Simulation summary

compound; symmetry; case; functional; N(E) within ~0.2 eV of E_F [states/eV per atom]
GaGeSbSe₄; I4̄m2; -; r2SCAN; 0.247
ReZrS₄; P6̄m2; (0001) plane strained biaxially by -0.5%; LDA+SOC; 0.611